Crystal & Symmetry & Functional & Remark & Result \\
\hline
ordered Mg$_{0.375}$Hg$_{0.125}$Zn$_{0.5}$Se & P3m1 & HSE06 & - & theoretical band-gap energy 1.54 eV \\
Fe$_{3}$Pt$_{2}$Pd$_{5}$ & P4/mmm & PBEsol & doubtful & DOS within ~0.2 eV of E$_{F}$ 0.892 states/eV per atom; magnetocrystalline anisotropy K per atom (K > 0 for an easy axis) -0.086 meV/atom; magnetocrystalline anisotropy energy density (positive for an easy axis) -0.998 MJ/m³ \\
lithium hexafluoroplumbate(IV) & R3 & PBEsol+D3 & - & enthalpy of formation -2.43 eV/atom \\
Cd3PdGa3Sn2 & P-62m & PBEsol & - & mass per unit volume 7.899 g/cm^3; mean nearest-neighbor separation 2.739 angstrom; lattice constant a 7.553 angstrom; lattice parameter c 3.788 angstrom; average distance from the Cd site to its first coordination shell 2.771 angstrom \\